Simulation summary

[detailed balance with unit sticking on optB88-vdW//rev-vdW-DF2] adsorbed SiF3N(CH3)2 on Si-terminated tetragonal WSi2(112) (remark: the same calculation in rev-vdW-DF2 missed its lab check on binding energies): desorption rate constant at 200 °C, log10(k/s⁻¹) = 9.3, desorption rate constant at 300 °C, log10(k/s⁻¹) = 10.7, desorption rate constant at 400 °C, log10(k/s⁻¹) = 11.7
[detailed balance with unit sticking on optB88-vdW//rev-vdW-DF2] CO2 adsorbed on Al-terminated RuAl(100) (remark: the same calculation in rev-vdW-DF2 missed its lab check on binding energies): desorption rate constant at 200 °C, log10(k/s⁻¹) = -1.0, desorption rate constant at 300 °C, log10(k/s⁻¹) = 2.1, desorption rate constant at 400 °C, log10(k/s⁻¹) = 4.2
[detailed balance with unit sticking on r²SCAN+rVV10//rev-vdW-DF2] SiCl3N(CH3)2 surface species on a CoSi2(111) slab with silicon termination (remark: the same calculation in rev-vdW-DF2 missed its lab check on binding energies): desorption rate constant at 200 °C, log10(k/s⁻¹) = 11.2, desorption rate constant at 300 °C, log10(k/s⁻¹) = 12.2, desorption rate constant at 400 °C, log10(k/s⁻¹) = 13.0
[detailed balance with unit sticking on r²SCAN+rVV10//rev-vdW-DF2] adsorbed HI on the Si-terminated (011) facet of PtSi (axes chosen so that b < a < c) (remark: the same calculation in rev-vdW-DF2 missed its lab check on binding energies; some starts fell apart, so it may be short-lived): desorption rate constant at 200 °C, log10(k/s⁻¹) = 11.5, desorption rate constant at 300 °C, log10(k/s⁻¹) = 11.9, desorption rate constant at 400 °C, log10(k/s⁻¹) = 12.2
[detailed balance with unit sticking on r²SCAN+rVV10//rev-vdW-DF2] CH3 adsorbed on Co/Si-terminated CoSi(100) (remark: the same calculation in rev-vdW-DF2 missed its lab check on binding energies; the slab's lower magnetic state isn't used): desorption rate constant at 200 °C, log10(k/s⁻¹) = -6.4, desorption rate constant at 300 °C, log10(k/s⁻¹) = -2.4, desorption rate constant at 400 °C, log10(k/s⁻¹) = 0.4
[detailed balance with unit sticking on rev-vdW-DF2] Al(CH3)I2 adsorbed on Al-terminated θ-CuAl2(001) (remark: this method missed its lab check on binding energies): desorption rate constant at 200 °C, log10(k/s⁻¹) = -2.5, desorption rate constant at 300 °C, log10(k/s⁻¹) = 0.9, desorption rate constant at 400 °C, log10(k/s⁻¹) = 3.3
[detailed balance with unit sticking on optB88-vdW//rev-vdW-DF2] adsorbed HCN on Al/Ni-terminated NiAl(110) (remark: the same calculation in rev-vdW-DF2 missed its lab check on binding energies): desorption rate constant at 200 °C, log10(k/s⁻¹) = 4.9, desorption rate constant at 300 °C, log10(k/s⁻¹) = 7.0, desorption rate constant at 400 °C, log10(k/s⁻¹) = 8.4
[detailed balance with unit sticking on rev-vdW-DF2] Mo((CH3)3CN)2(N(CH3)2)2 adsorbed on Mo/Si-terminated tetragonal MoSi2(110) (remark: this method missed its lab check on binding energies): desorption rate constant at 200 °C, log10(k/s⁻¹) = -9.4, desorption rate constant at 300 °C, log10(k/s⁻¹) = -3.6, desorption rate constant at 400 °C, log10(k/s⁻¹) = 0.5
[detailed balance with unit sticking on RPBE//rev-vdW-DF2] MoCl4 adsorbed on the Mo(321) surface (remark: the same calculation in rev-vdW-DF2 missed its lab check on binding energies; some starts fell apart, so it may be short-lived): desorption rate constant at 200 °C, log10(k/s⁻¹) = -22.4, desorption rate constant at 300 °C, log10(k/s⁻¹) = -15.4, desorption rate constant at 400 °C, log10(k/s⁻¹) = -10.5
[detailed balance with unit sticking on r²SCAN+rVV10//rev-vdW-DF2] atomic F adsorbed on Si/Ti-terminated C54-TiSi2(131) (axes a < b < c) (remark: the same calculation in rev-vdW-DF2 missed its lab check on binding energies): desorption rate constant at 200 °C, log10(k/s⁻¹) = -46.3, desorption rate constant at 300 °C, log10(k/s⁻¹) = -35.7, desorption rate constant at 400 °C, log10(k/s⁻¹) = -28.3
[detailed balance with unit sticking on RPBE//rev-vdW-DF2] O2 on the Ni/Si-terminated NiSi(010) surface (b < a < c setting) (remark: the same calculation in rev-vdW-DF2 missed its lab check on binding energies; some starts fell apart, so it may be short-lived): desorption rate constant at 200 °C, log10(k/s⁻¹) = -10.4, desorption rate constant at 300 °C, log10(k/s⁻¹) = -5.7, desorption rate constant at 400 °C, log10(k/s⁻¹) = -2.5
[detailed balance with unit sticking on rev-vdW-DF2] adsorbed RhF4 on the Si-terminated (011) surface of MnP-type RhSi (axis convention b < a < c) (remark: this method missed its lab check on binding energies): desorption rate constant at 200 °C, log10(k/s⁻¹) = -43.8, desorption rate constant at 300 °C, log10(k/s⁻¹) = -33.1, desorption rate constant at 400 °C, log10(k/s⁻¹) = -25.6
[detailed balance with unit sticking on RPBE//rev-vdW-DF2] CH2CCO adsorbed on the Rh(111) surface (remark: the same calculation in rev-vdW-DF2 missed its lab check on binding energies): desorption rate constant at 200 °C, log10(k/s⁻¹) = -3.5, desorption rate constant at 300 °C, log10(k/s⁻¹) = 0.2, desorption rate constant at 400 °C, log10(k/s⁻¹) = 2.8
[detailed balance with unit sticking on rev-vdW-DF2] AlF3 adsorbate on γ-phase TiAl(110) with Al termination (remark: this method missed its lab check on binding energies): desorption rate constant at 200 °C, log10(k/s⁻¹) = -5.8, desorption rate constant at 300 °C, log10(k/s⁻¹) = -1.9, desorption rate constant at 400 °C, log10(k/s⁻¹) = 0.8
[detailed balance with unit sticking on rev-vdW-DF2] CH3NH2 adsorbed on Ru/Si-terminated CsCl-type RuSi(110) (remark: this method missed its lab check on binding energies): desorption rate constant at 200 °C, log10(k/s⁻¹) = 5.3, desorption rate constant at 300 °C, log10(k/s⁻¹) = 7.3, desorption rate constant at 400 °C, log10(k/s⁻¹) = 8.6
[detailed balance with unit sticking on rev-vdW-DF2] Al(N(CH3)2)2(CH3) adsorbed on Al-terminated Al3Ta(110) (remark: this method missed its lab check on binding energies): desorption rate constant at 200 °C, log10(k/s⁻¹) = -9.1, desorption rate constant at 300 °C, log10(k/s⁻¹) = -3.9, desorption rate constant at 400 °C, log10(k/s⁻¹) = -0.3